Task: estimate the r²SCAN result for Al substituting for Co at the coincidence interface of Si-terminated CoSi2(111) with Ti(0001) (preferred site, one solute per 0.86 nm², interface cell of 7:12 surface cells, relative rotation 10.9°, strain applied to Ti -2.2% and -2.2%) (remark: an idealized interface, with no sites tried inside the Ti; the partner has distorted; the host has moments that may be an artifact; the interface was relaxed in a higher electronic state).
Answer: nearest Si neighbour distance from the Al solute 2.40 angstrom, nearest Ti neighbour distance from the Al solute 2.58 angstrom, Bader charge of the aluminum solute 1.56 e, Hirshfeld magnetic moment on the Al solute atom 0.01 μB and Voronoi cell volume of the Al solute 13.5 Å^3

Task: estimate the ωB97M-V//ωB97X-D3(BJ) result for the gas-phase dissociation GaH3(thf) → GaH3 + THF (thf: tetrahydrofuran) (remark: not checked against measurements).
Answer: BDE at 0 K 0.70 eV

Q: What does RPBE//rev-vdW-DF2 give for CH₃CCHC(CH₃)O* dissociation to CH₃CCHCCH₃* + O* on the IrAl(110) surface exposing both Al and Ir (remark: not checked against measurements)?
A: The energy change of the surface reaction, each species adsorbed on its own is -0.50 eV.

Task: estimate the r²SCAN+rVV10 result for atomic O adsorbed on α-cristobalite SiO2(101) with 4.9 Si-CH3 per nm² (0.61 adsorbates per nm²) (remark: at best metastable, as a reacted form is lower in r2SCAN+rVV10).
Answer: net Bader charge of the adsorbate -0.06 e, change in vacuum level on adsorption 0.02 eV and unsigned net spin moment of the adsorbate by Hirshfeld population analysis 1.89 μB

Task: estimate the HSE06 result for a native germanium interstitial (Geᵢ) in zincblende Si₀.₅Ge₀.₅ (ordered compound, not a random alloy, M_tot(q = +2) = 0 μB, M_tot(q = +1) = 1 μB) (remark: one charge is never the lowest (negative U)).
Answer: offset ΔQ of the potential energy curve minima for charge states +2 and +1 1.77 amu^½ Å and largest atom displacement on changing charge state, +2/+1 0.08 angstrom

Task: estimate the r²SCAN on HSE06 geometries result for P on Si's site next to interstitial H in 4H-SiC [P63mc] (4H polytype, charge +1, spin 1/2, on the hexagonal site of Si, about C3v symmetry, nucleus: P with 1 H at 1.75 Å and 3 C at 1.77 Å, part of the defect and with the most spin) (remark: this charge is never the stable one).
Answer: site spin magnetisation (Voronoi-cell integration) 0.405 electrons

Task: estimate the r²SCAN result for the Pt adatom on Pt₂Si(101) (I4/mmm phase, Pt-terminated) (bulk-terminated, minimum-surface-energy termination) (remark: not checked against measurements; this ideal face wouldn't be stable in equilibrium).
Answer: Vineyard hopping prefactor ν across [010] 2.2 THz and magnitude of the imaginary frequency at the saddle point, across [010] 1.5 THz

Q: What does r²SCAN+rVV10 with HSE06 band edges give for substitutional tin on the phosphorus site (SnP) in ordered InAs₀.₂₅P₀.₇₅ [P4̄3m, no. 215] (ordered phase of the alloy, optimal growth conditions for incorporation, chemical potentials of 0 eV (Sn) and -0.7 eV (P) relative to their elemental references) (remark: not checked against measurements)?
A: The E_f(q = +2, E_F = E_VBM) is 1.37 eV, the E_f(q = +1, E_F = E_VBM) is 1.06 eV, the E_f(q = 0, E_F = E_VBM) is 1.29 eV, the E_f(q = -1, E_F = E_VBM) is 1.81 eV and the defect formation energy E^f for a mid-gap Fermi level is 1.24 eV.

Task: estimate the r²SCAN+rVV10 result for a surface Al atom (bonded to 3 N, and to O of the adsorbate; level with the adsorbate-free surface's top heavy atom) beside intact adsorbed CO2 on clean AlN(101̄0) surface (adsorbate coverage of 1.08 per nm²).
Answer: d_min(Al–N) 1.86 angstrom, Al-N bond length (max) 1.90 angstrom and Al(surface)-O(adsorbate) bond distance 1.98 angstrom

Task: estimate the RPBE//r²SCAN+rVV10 result for the reaction Al* + HfCl4(g) → [1 Hf in Al's place, with 1 Cl adsorbed]* + AlCl3(g) at a top Al atom (originally bonded to 3 O) on bare (0001) surface of α-Al₂O₃ (surface unit cell of 1.37 nm²) (remark: not checked against measurements).
Answer: reaction energy for the conversion step -0.37 eV

Task: estimate the HSE06 result for Fᵢ diffusion in rutile tin dioxide (path: the lowest for long-range travel along one line, charge +1) (remark: a rival form or path lies close; not checked against measurements).
Answer: pressure derivative of the migration barrier, dE_m/dP 0.7 Å^3, rate of change of the diffusion barrier with equibiaxial tensile strain in the (001) plane -33 meV/%, lowest (signed) strain coefficient of the migration energy among orientations, under uniaxial tension along [100] -16 meV/% and upper limit over orientations of the slope of hopping barrier versus tensile strain, uniaxial loading along [100] 2 meV/%

Q: What does ωB97M-V//PBE0-D3(BJ) give for the gas-phase reaction Ga(CH2Ph)Cl2 → GaCl2 + CH2Ph (remark: not checked against measurements)?
A: The DH_298 (bond dissociation enthalpy) is 257.4 kJ/mol, the ΔG_r at 298 K and 1 bar is 205 kJ/mol, the ΔG_r at 500 K and 1 bar is 167 kJ/mol and the ΔG_r at 700 K and 1 bar is 128 kJ/mol.

Task: estimate the PBE0-D3(BJ)//ωB97X-D3(BJ) result for the gas-phase dissociation ZrF(OH)2 → Zr(OH)2 + F (remark: not checked against measurements; a ground state's spin is unsure).
Answer: BDE at 0 K 6.81 eV

Q: What does PBEsol + Boltzmann transport give for Li₅Ni₃N₃ [P6̄2m, no. 189] (remark: the same calculation in r2SCAN missed its lab check)?
A: The phonon-limited electrical resistivity along a at 373 K is 73.8 micro-ohm cm, the ρ_c(373 K), phonon-limited is 1.49 micro-ohm cm and the directionally averaged electron-phonon resistivity at 373 K is 4.31 micro-ohm cm.

Task: estimate the r²SCAN result for heavily phosphorus-doped 3C-SiC (F-43m, doping concentration 1.5×10²¹ cm⁻³, 3.12% Si-site substitution) (periodic charge-neutral doping, pristine r2SCAN lattice constants, SOC not included) (remark: the same calculation in HSE06 missed its lab check).
Answer: calculated ΔE_g (undoped host, same electron density, jellium background) -0.013 eV, electron optical effective mass (undoped host, same electron concentration, jellium background) 0.371 m_e and bare plasma frequency ω_p of the dopant-free host with equally many electrons in jellium 2.37 eV

Q: What does r²SCAN give for Na on Si's site in alpha-Si3N4 [P31c] (on the 6c site with 4 N neighbours at a mean 1.74 Å)?
A: The number of unpaired electrons (q = +3) is 0.0, the number of unpaired electrons (q = +1) is 0.0, the number of unpaired electrons (q = 0) is 1, the number of unpaired electrons (q = -1) is 0.0, the number of unpaired electrons (q = -2) is 1 and the number of unpaired electrons (q = -3) is 0.0.

Task: estimate the r²SCAN result for an O atom (bonded to 1 In and 3 Zn; 3.33 Å from the defect) at an O vacancy holding two H (charge +2; as one H on metal and a hydroxyl; the missing O was bonded to 2 In and 2 Zn; nearest metals In at 2.2 Å, In at 2.6 Å, Zn at 2.7 Å, Zn at 3.0 Å and In at 3.8 Å) in non-crystalline In–Ga–Zn oxide with [In]:[Ga]:[Zn] = 2:1:2 (remark: such values missed their lab check; a learned potential made the glass; the structure isn't a minimum in HSE06).
Answer: ¹⁷O quadrupolar coupling constant C_Q -3.06 MHz and quadrupolar asymmetry 0.80

Task: estimate the scalar-relativistic r²SCAN result for a two-atom system of uncharged Ti and Cu in free space (lowest-energy state found, with respect to the isolated atoms) (remark: not checked against measurements).
Answer: pair interaction energy at an interatomic distance of 0.5 Å 1114.2 eV, pair interaction energy at an interatomic distance of 0.6 Å 575.0 eV and pair interaction energy at an interatomic distance of 0.7 Å 319.5 eV

Task: estimate the HSE06 result for titanium at an interstitial site (Tiᵢ) in baddeleyite-type hafnia (charge +3, spin 1/2, about C1 symmetry, nucleus: O with 1 Ti at 2.15 Å and 4 Hf at 2.20 to 2.44 Å, 2.15 Å from the atom with the most spin).
Answer: isotropic ¹⁷O HFCC -1.30 MHz, anisotropic ¹⁷O hyperfine coupling constant b (A∥ = a + 2b) -3.98 MHz, ¹⁷O quadrupole coupling constant -2.48 MHz, η_EFG 0.68, site spin magnetisation (Voronoi-cell integration) 0.028 electrons and spin-up minus spin-down p occupation in the atom's PAW sphere 0.009 electrons

Task: estimate the r²SCAN result for a vacancy of O in Si2N2O [Cmc21] (net spin 1 μB at charge +1 and 0 μB at charge 0) (remark: one charge is never the lowest (negative U); this method missed its lab check).
Answer: (+/0) defect level above the top of the valence band 0.44 eV and (+/0) defect level below the bottom of the conduction band 5.19 eV

Q: What does r²SCAN+rVV10 give for MoO₂Cl₂ on Ru(0001) bearing a (2×2) quarter layer of O at hcp sites (undissociated, 0.99 molecules/nm²) (remark: at best metastable, as a reacted form is lower in r2SCAN+rVV10)?
A: The net Bader charge of the adsorbate is -0.50 e, the work function change upon adsorption is 0.42 eV and the unsigned net spin moment of the adsorbate by Hirshfeld population analysis is 0.73 μB.

Q: What does rev-vdW-DF2 give for scission of surface-bound Hf(NH₂)Cl₂ into surface-bound HfCl₂ and NH₂ on the Hf/N termination of HfN(100) (remark: this method missed its lab check)?
A: The forward activation barrier from the adsorbed reactant is 0.93 eV.

Q: What does HSE06 on r²SCAN geometries give for Mg substituting for Cd at the (111) coherent twin boundary in cadmium telluride (CdTe) [F4̄3m, no. 216] (rotational twin, charge state 0) (remark: not checked against measurements)?
A: The E_seg at the site nearest the fault plane, negative for binding is -0.001 eV and the E_seg at the most stable site near the fault, negative for binding is -0.004 eV.

Task: estimate the vdW-DF2 result for TiN(111) with 1 ML NH on the next N sites and adsorbed HBr (undissociated, 1.08 molecules/nm²) (remark: not checked against measurements; an idealized termination; at best metastable, as a reacted form is lower in r2SCAN+rVV10).
Answer: E_ads (negative for stable adsorption) -0.26 eV

Task: estimate the ωB97M-V//ωB97X-D3(BJ) result for dissociative electron attachment to gas-phase Sb(SH) giving Sb⁻ + SH (remark: not checked against measurements).
Answer: thermodynamic threshold energy at 0 K 1.32 eV

Task: estimate the r²SCAN result for H_i in a melt-quenched a-InGaZnO₄ model, dT/dt = -270 K/ps during the quench (model 1 (168 atoms/cell), Fermi level at E_C, reservoir ½H₂) (remark: a learned potential made the glass; not checked against measurements).
Answer: E_form (q = +1, most stable site) -1.15 eV, formation energy at the most stable site in charge state -1 (hydride only at charge -1) 0.62 eV and formation energy at the energetically preferred site for a hydroxyl beside a pair of trapped electrons, net charge -1 0.33 eV

Q: What does r²SCAN on HSE06 geometries give for the vacancy-nitrogen pair (VZn–NO) in zinc oxide (ZnO) (charge +1, spin 1, about C1 symmetry, nucleus: O with 4 Zn at 1.93 to 1.99 Å, 3.38 Å from the atom with the most spin)?
A: The ¹⁷O quadrupole coupling constant is -0.66 MHz and the site spin magnetisation (Voronoi-cell integration) is 0.016 electrons.

Q: What does r²SCAN+rVV10 give for an inhibitor layer of hexafluoroacetylacetone (enol) (bound by Hhfac → C5HO2F6* + ½ H2) on W (110), bare (inhibitor coverage 0.7 nm⁻² (molecules), 1.48 nm² cell)?
A: The work function is 5.07 eV.

Task: estimate the r²SCAN result for an O atom (bonded to 3 In; 2.94 Å from the defect) at an O vacancy holding one H (charge -1; as H on metal; the missing O was bonded to 2 In, 1 Ga and 1 Zn; nearest metals In at 1.8 Å, In at 1.9 Å, In at 2.7 Å, In at 3.3 Å and Ga at 3.6 Å) in non-crystalline In–Ga–Zn oxide with [In]:[Ga]:[Zn] = 5:1:3 (remark: not checked against measurements; a learned potential made the glass; it may ionize in a larger cell; metals trap two of the electrons, and in HSE06 such forms are almost never as stable as charge +1; without the cell's charged background, about 0.2 eV higher per unit of positive charge; with the core hole its sign may differ).
Answer: initial-state O 1s binding energy relative to the average for oxygen in the defect-free film -0.36 eV and O 1s binding energy shift without final-state effects, relative to the same atom in the absence of the defect 0.25 eV

Task: estimate the RPBE//r²SCAN+rVV10 result for the reaction PH3(g) → PH2* + H* (dissociative adsorption) at the two atoms of one dimer (bare Si and bare Si) on clean Si(001)-2×1, with one Sn atom in the nearest like top site that isn't bonded to the site (2.36 nm² cell) (remark: not checked against measurements).
Answer: energy of the product relative to the separated reactants -1.68 eV

Q: What does r²SCAN+rVV10 give for GaN (wurtzite), Lu content 25% of cation sites (fully relaxed, single Ga₃₆Lu₁₂N₄₈ SQS)?
A: The cell volume divided by the number of cation sites is 24.90 Å^3, the ratio of lattice constants c/a is 1.583 and the average internal structural parameter u is 0.3846.

Q: What does r²SCAN give for the W-B pair (W on Cu's site and interstitial B) in Cu [Fm-3m] (108-site supercell, 4.12 Å apart, sharing 1 host neighbour, B beside 6 Cu) (remark: not checked against measurements; the lone B has another site of nearly the same energy)?
A: The binding energy E_b (positive values indicate an attractive interaction) is 0.011 eV.